[LDA] Au₂KPSe₄ [I222, no. 23], under 4.5 GPa: calculated minimum direct energy gap = 0.283 eV
[GGA-PBEsol] ordered ScOCl₀.₅Br₀.₅ [P4mm, no. 99] (remark: doubtful): direction-averaged hole mass mh (harmonic mean) = 0.934 m_e